* trigonal BiCoTeO<sub>6</sub> (space group No. 163), calculated at 600 K: r2SCAN+U frequency at 50% cumulative lattice thermal conductivity for 100 nm grains 96 cm-1, frequency at 90% cumulative lattice thermal conductivity for 100 nm grains 328 cm-1
* hexagonal Zr<sub>3</sub>Cu<sub>4</sub>Si<sub>2</sub> (space group No. 189): DFT (r2SCAN) rms vibrational amplitude of zirconium in the c direction at 298 K 0.066 Å, √⟨u_⊥c²⟩ of Zr at 298 K 0.065 Å, rms vibrational amplitude of copper in the c direction at 298 K 0.078 Å, √⟨u_⊥c²⟩ of Cu at 298 K 0.076 Å, rms vibrational amplitude of silicon in the c direction at 298 K 0.062 Å, √⟨u_⊥c²⟩ of Si at 298 K 0.070 Å
* orthorhombic K<sub>8</sub>Bi<sub>2</sub>Se (space group No. 71): r2SCAN+rVV10 average self-force constant of K 23 N/m, average self-force constant of Bi 39 N/m, average self-force constant of Se 34 N/m
* orthorhombic CaMnOS (space group No. 36), calculated at 300 K: DFT (r2SCAN) κ<sub>lat</sub> 4.8 W/m·K, lattice thermal conductivity κ<sub>pure</sub> of isotopically pure material 4.8 W/m·K, lattice thermal conductivity of a polycrystal with 100 nm grains 3.3 W/m·K, lattice heat diffusivity 2.4 mm²/s, volumetric specific heat at constant volume 1.99 MJ/(m³ K), specific-heat-weighted anharmonic phonon linewidth in percent of frequency 1.7
* rhombohedral NaInS<sub>2</sub> (space group No. 166), n-type conduction: HSE06 + spin-orbit coupling (PF/τ)_max (300 K) 8.6 ×10¹⁰ W/(m K² s), (PF/τ)_max (600 K) 25 ×10¹⁰ W/(m K² s), (PF/τ)_max (900 K) 48 ×10¹⁰ W/(m K² s)
* tetragonal C<sub>8</sub>H<sub>8</sub>Cl<sub>2</sub>CoN<sub>4</sub> (space group No. 98): r2SCAN+rVV10 and HSE06 high-frequency dielectric constant ε<sub>∞</sub> 2.89, ionic dielectric constant 0.85, refractive index n 1.70, birefringence magnitude 0.018, below-gap reflectance 0.067, electronic polarizability 24.1 Å³ per formula unit
* monoclinic PtSnSe<sub>4</sub> (space group No. 10): r2SCAN + spin-orbit coupling (remark: The undoped crystal's own electrons and holes change the coefficient by 10 μV/K or more up to 10¹⁸ per cm³ at 600 K and up to 10¹⁹ at 900 K, and the second set's often at heavier doping and lower temperature too. Those values hang on the gap, and on giving electrons and holes the same relaxation time. r2SCAN usually makes a gap too narrow. HSE06 gives these bands a gap of 0.86 eV) thermopower S at 300 K (undoped, direction of third-highest electrical conductivity) -279 μV/K, thermopower S at 600 K (undoped, direction of third-highest electrical conductivity) -55 μV/K, thermopower S at 900 K (undoped, direction of third-highest electrical conductivity) 7 μV/K
* monoclinic Tl<sub>4</sub>SiS<sub>4</sub> (space group No. 9): r2SCAN+rVV10 F<sub>vib</sub> including zero-point energy at 50 K 26 meV atom⁻¹, F<sub>vib</sub> including zero-point energy at 100 K 17 meV atom⁻¹, F<sub>vib</sub> including zero-point energy at 200 K -14 meV atom⁻¹, F<sub>vib</sub> including zero-point energy at 298 K -55 meV atom⁻¹, F<sub>vib</sub> including zero-point energy at 600 K -225 meV atom⁻¹, F<sub>vib</sub> including zero-point energy at 1000 K -509 meV atom⁻¹
* tetragonal ThPd<sub>2</sub>Ge<sub>2</sub> (space group No. 139): PBEsol + spin-orbit coupling phonon energy ħω below which 50% of the resistivity ρ(77 K) arises 8.1 meV
* Ba₂ScAlSe₅ (space group #36), calculated at 600 K: r2SCAN+rVV10 cubic anharmonic force as a percentage of the harmonic force at classical thermal displacements 27, four-phonon share of heat-carrying phonon scattering in per cent 13, percentage of lattice thermal conductivity from wave-like tunnelling 17
* cubic Ba<sub>2</sub>BiScO<sub>6</sub> (space group No. 225): DFT (r2SCAN) single-axis rms displacement u<sub>rms</sub> (Ba, 0 K) 0.037 Å, single-axis rms displacement u<sub>rms</sub> (Bi, 0 K) 0.025 Å, single-axis rms displacement u<sub>rms</sub> (Sc, 0 K) 0.039 Å, single-axis rms displacement u<sub>rms</sub> (O, 0 K) 0.064 Å
* trigonal BaZnBe<sub>2</sub>(BO<sub>3</sub>)<sub>2</sub>F<sub>2</sub> (space group No. 147), calculated at 600 K: DFT (r2SCAN) κ<sub>lat</sub> 2.8 W/m·K, lattice thermal conductivity κ<sub>pure</sub> of isotopically pure material 2.9 W/m·K, lattice thermal conductivity of a polycrystal with 100 nm grains 2.5 W/m·K, lattice heat diffusivity 0.81 mm²/s, volumetric specific heat at constant volume 3.51 MJ/(m³ K), specific-heat-weighted anharmonic phonon linewidth in percent of frequency 4.2